First-principles data

Formula; Space group; System; Method; Remark; Result
reaction MoO2(acac)2(g) + 4/3 AlH3(N(CH3)3)(g) → Mo(s) + 4/3 AlH2(acac)(g) + 4/3 N(CH3)3(g) + 10/3 CO(g) + 3 H2(g); -; acac: acetylacetonate; optB88-vdW//rev-vdW-DF2; this method missed its lab check, putting depositions too far uphill; "electronic reaction energy 4.63 eV; reaction free energy with each gas at 1 bar (200 °C) -0.71 eV; reaction free energy with each gas at 1 bar (300 °C) -1.66 eV; reaction free energy with each gas at 1 bar (400 °C) -2.61 eV"
Al7BN8; Cm, no. 8; substitutional O impurity at the N site, ordered alloy, substitution at a 2a site surrounded by 1 boron and 3 aluminum atoms, on average 1.83 Å away; r2SCAN with HSE06 band edges; "a lower state may be missing; a further charge may be stable; this method missed its lab check"; only stable charge 1 e
Cl-loss channel forming MoO2F⁻ in DEA to gaseous MoO2FCl; -; -; CCSD(T)//ωB97X-D3(BJ); "not checked against measurements; some of this molecule's thresholds have a large triples correction"; thermochemical threshold energy at 0 K 1.93 eV
gaseous BCpCl; -; name: chloro(cyclopentadienyl)boron; ωB97M-V//ωB97X-D3(BJ); not checked against measurements; adiabatic electron affinity 1.68 eV
F on O's site in amorphous In-Ga-Zn oxide (In:Ga:Zn = 2:1:1); -; at an O site originally bonded to Ga at 1.79 Å, Zn at 1.93 Å, In at 2.08 Å, Fermi level at the conduction band minimum, against ½F2 and ½O2; DFT (r2SCAN); "a learned potential made the glass; not checked against measurements; one site in one model; in a larger cell the conduction band may take its electrons"; formation energy (charge -1) 1.61 eV
Th at the coincidence interface between Ir(111) and bcc Ta(110); -; one solute atom per 0.77 nm², with Ta strained 0.8% and -1.3% to fit a 6:5 surface-cell match at 19.5° rotation; DFT-PBEsol; "the same calculation in r2SCAN missed its lab check; an idealized interface, with no sites tried inside the Ta; the conductor would break within itself first"; Rice-Wang change in the work of separation per solute atom (negative if embrittling) (solute on the Ir fracture surface) -3.55 eV
amorphous In-Zn-O with In:Zn = 2:1; -; "O atom (bonded to 3 In; 2.88 Å from the defect) at interstitial H (charge +1; as a hydroxyl; nearest metals In at 2.4 Å, In at 2.7 Å, In at 2.8 Å, In at 2.9 Å and In at 3.3 Å)"; LAK on r2SCAN geometries; "such values missed their lab check; a learned potential made the glass"; quadrupole coupling C_Q of ¹⁷O 3.72 MHz
Al(CH3)2Cl···SiH2Cl2 precursor complex on the gas-phase silylation pathway to Al(SiHCl2)(CH3)Cl + CH4; -; total electron spin 0; ωB97X-D3(BJ); -; "H-C distance (bond that the reaction forms) 3.46 Å; H-C Mayer bond order (bond that the reaction forms) 0.00"
MnP-type NiSi; -; Pd–vacancy pair moving on the Ni sublattice, path: the lowest for long-range travel; RPBE; not checked against measurements; migration barrier 2.33 eV
alpha-phase Al2O3 with a clean exposed (0001) plane; -; ordered monolayer of the amine C10H6F17N (R-NH2 → RNH2*, R = 1H,1H,2H,2H-perfluorodecyl), coverage 3.41 molecules nm⁻², 2 per surface cell; r2SCAN+rVV10 on rev-vdW-DF2 geometries; "this kind of calculation missed its lab check; such changes were mostly too negative"; change in work function on coating (the step in the vacuum level, with no band bending) -1.06 eV
Cl on O's site in amorphous In-Ga oxide (In:Ga = 1:5); -; at an O site originally bonded to Ga at 1.91 Å, Ga at 2.06 Å, Ga at 2.07 Å, In at 2.33 Å; DD-PBE0; "a learned potential made the glass; not checked against measurements; one site in one model; includes a lasting rearrangement of the glass"; "reaction energy of filling the O vacancy (negative if favourable) (from ½Cl2, charge 0 when empty and +1 when filled, Fermi level at the conduction band minimum) -1.30 eV; reaction energy of filling the O vacancy (negative if favourable) (from ½Cl2, charge +2 when empty and +1 when filled, Fermi level at the conduction band minimum) -2.64 eV"
Dy-substituted GaN in the zinc blende structure, with a Dy cation site fraction of 16.7%; -; no applied stress, one SQS realization with cell contents Ga40Dy8N48; r2SCAN+rVV10; -; "effective coordination number of Ga 4.0; mean bond length of Ga 1.960 Å; effective coordination number of Dy 4.0; mean bond length of Dy 2.211 Å; effective coordination number of N 3.8; mean bond length of N 1.979 Å"
gas-phase protolysis Cu(iPr-amd) + HI → CuI + HiPr-amd; -; HiPr-amd: N,N'-diisopropylacetamidine, iPr-amd: N,N'-diisopropylacetamidinate; PW6B95-D3(BJ)//ωB97X-D3(BJ); the same calculation in ωB97M-V missed its lab check on transition metals' reaction enthalpies; reaction enthalpy at 298 K -114.7 kJ/mol
gas-phase reaction AlCl2(O2CH) → AlCl2 + O2CH; -; -; PBE0-D3(BJ); not checked against measurements; "bond dissociation enthalpy at 298 K 535.6 kJ/mol; reaction entropy at 298 K and 1 bar 189 J/(mol K)"
AlCl3 over fluorinated c-Y2O3(111) (bixbyite, 3.1 F_br per nm²); -; associative (non-dissociative) adsorption at 0.52 nm⁻²; rev-vdW-DF2//r2SCAN+rVV10; not checked against measurements; adsorption energy (against half a free Al2Cl6 molecule) -2.55 eV
gaseous Ga(NMe2)(OiPr)2; -; -; PBE0-D3(BJ); -; "dipole moment 1.47 D; HOMO energy -6.27 eV; theoretical HOMO-LUMO gap 5.88 eV; zero-point energy 731.2 kJ/mol; standard entropy at 298 K 555 J/(mol K); harmonic wavenumber of the strongest infrared band 2978 cm-1"
zinc-blende GaAs; F-43m, no. 216; substitutional Re impurity at the Ga site, total spin moment of 1 μB in the +1 charge state and 0 μB in the 0 charge state; HISS; such values missed their lab check; "vertical emission energy if radiative (electron capture at charge +1) 1.26 eV; vertical photoionization energy (electron release from charge 0) 1.42 eV; vertical emission energy if radiative (hole capture at charge 0) 0.30 eV; vertical photoionization energy (hole release from charge +1) 0.46 eV"
a-InGaZnO (In:Ga:Zn = 3:1:2); -; "O atom (bonded to 2 In and 2 Zn; 3.10 Å from the defect) at an O vacancy holding one H (charge +1; as H on metal; the missing O was bonded to 2 In and 2 Zn; nearest metals Zn at 1.9 Å, In at 2.1 Å, In at 2.9 Å, Zn at 3.1 Å and Ga at 3.1 Å)"; DFT (r2SCAN); "not checked against measurements; a learned potential made the glass; without the cell's charged background, about 0.2 eV higher per unit of positive charge; with the core hole its sign may differ"; "initial-state O 1s binding-energy shift (relative to its element's mean in the defect-free film) -0.09 eV; initial-state O 1s binding-energy shift (relative to the same atom without the defect) 0.05 eV"
polar orthorhombic (Pca21) HfO2 with Y on 6.25% of the cation sites and compensating vacancies on 1.56% of the O sites; -; (001) film at -1% biaxial strain, one quasi-random Hf30Y2O63 cell, single domain, axis 1 the long one and 3 along the polarization as counted from fluorite; DFT (r2SCAN); not checked against measurements; "elastic constant C44 92 GPa; elastic constant C55 88 GPa; elastic constant C66 130 GPa"
c-Si; -; Co interstitial defect, charge +1, spin 1, about Td symmetry, nucleus: Si with 4 Si at 2.36 to 2.39 Å and 1 Co at 2.74 Å, 2.74 Å from the atom with the most spin, mean of 6 alike; r2SCAN on HSE06 geometries; -; net spin on the atom (in its Voronoi cell) -0.004 electrons
first transition state in the aqueous cleavage of the Si-O bond of Si(OSi(OH)3)2(OH)-OSi(OH)3 (a cluster model of SiO2) by F⁻; -; "3 further explicit waters, etchant at 1 mol/L, associative path; at this point: Si-F forms"; ωB97M-V/SMD//B3LYP-D4; -; "Si-O Wiberg bond order (bond to the leaving group) 0.68; intrinsic atomic orbital charge on the central Si 1.92 e; intrinsic atomic orbital charge on the leaving O -1.01 e; Si-F Wiberg bond order (forming bond) 0.24"
gas-phase reaction SiCl(CH3)3 + C6H5OH → Si(CH3)3(OC6H5) + HCl; -; "second reactant: a molecular model of a phenolic hydroxyl; surface modeled: an oxidised carbon mask, or a resist"; PBE0-D3(BJ)//ωB97X-D3(BJ); not checked against measurements; activation enthalpy at 298 K (from separated reactants, singlet path) 107.6 kJ/mol
tetragonal (P42/nmc) HfO2 with Fe on 6.25% of the cation sites and compensating vacancies on 1.56% of the O sites; -; stress-free, one quasi-random Hf30Fe2O63 cell; DFT (r2SCAN); "not checked against measurements; the tetragonal cell is distorted, and is tetragonal only on average"; theoretical band gap (counting any defect levels) 2.21 eV
gas-phase dissociation TiF(NMe2)⁻ → TiF⁻ + NMe2; -; -; ωB97M-V//ωB97X-D3(BJ); not checked against measurements; dissociation energy at 0 K 3.13 eV
an isolated pair of neutral Cl and Rb atoms; -; lowest electronic state found, the interaction energy over the bare nuclei's repulsion; scalar-relativistic r2SCAN; not checked against measurements; "screening function (1.8 Å apart) 0.000927; screening function (2 Å apart) -1.92e-05; screening function (2.2 Å apart) -0.000631"
the reaction Ir(cyclo[CCHCHCHCH])(CH2CHCHCH2)* → Ir(CH2CHCHCH2)* + cyclo[CCHCHCHCH]* on Ir(211); -; -; harmonic transition-state theory on rev-vdW-DF2; this method missed its lab check on barriers; "log10 of the forward rate constant in s⁻¹ (200 °C) -1.8; log10 of the forward rate constant in s⁻¹ (300 °C) 0.9; log10 of the forward rate constant in s⁻¹ (400 °C) 2.8; log10 of the backward rate constant in s⁻¹ (300 °C, per site at unit coverages) 1.6"
single Au adatom on α-cristobalite SiO2(101) with 4.9 single silanols per nm²; -; no reaction with the surface; rev-vdW-DF2; the same calculation in r2SCAN+rVV10 missed its lab check; binding energy against the free atom (positive if bound) 0.37 eV
α-PbO2-structured TiO2 with 2 Ga replacing Ti and 1 vacant O site for every 12 formula units; -; fully optimized lattice, most stable atomic arrangement found; DFT-PBEsol; "the same calculation in r2SCAN+rVV10 missed its lab check; these methods wrongly put other TiO2 phases below rutile; the α-PbO2-type cell's phonons weren't tested"; energy relative to the rutile phase -0.3 meV per formula unit
Gd in place of Hf paired with a vacancy of O at the 180° domain wall on (010) in polar orthorhombic (Pca21) HfO2; -; with the tetragonal pattern kept and the polar layers in register, charge +1, defect at (0, 0, 0) and (0.25, -0.25, -0.25) of the non-polar parent's cell, 3-fold O site, one defect per 53 Å² of wall; r2SCAN+rVV10; "not checked against measurements; the defect's form is only metastable; uncorrected for its images' field, which can attract the wall; the defect changes its form as the wall passes"; size of its energy difference between the two domains 0.177 eV
gas-phase reaction Hf(NMe2)3(OH) → Hf(NMe2)2(OH) + NMe2; -; -; a collision-limit estimate on CCSD(T)//PBE0-D3(BJ); not checked against measurements; "log10 of an upper bound on the high-pressure rate constant in s⁻¹ (200 °C) -23.9; log10 of an upper bound on the high-pressure rate constant in s⁻¹ (300 °C) -16.3; log10 of an upper bound on the high-pressure rate constant in s⁻¹ (400 °C) -11.0"
freestanding Hf0.5Zr0.5O2 membrane with (001) faces and 6 cation layers, derived from the polar oIII polymorph (Pca2_1); -; P ∥ c, alternating Hf/Zr planes, 1×2 cell, 3 adsorbed F⁻ (+ face) and 3 O → F (− face) per 53 Å²; r2SCAN on r2SCAN+rVV10 geometries; "not checked against measurements; includes the effect of the field from its faces' net charge; it may have no barrier to the lower form; rough, as the bare film leaves this phase; only metastable"; energy change from the bare film (per pair of charges put on the faces, taking up HF and giving off H2O, negative if favorable) -2.512 eV
monoclinic HfO2; P2_1/c, no. 14; substitutional N impurity at the O site, O site surrounded by 3 Hf atoms averaging 2.08 Å away, m_tot(q = +4) = 1 μB, m_tot(q = +3) = 0 μB, q = +3 not in its ground-state configuration; hybrid DFT (HSE06); "it has rearranged away from the named sites; one charge is never the lowest (negative U); the host also self-traps holes; such energies were too low in their lab check"; vertical photoionization energy (hole release from charge +4) 3.44 eV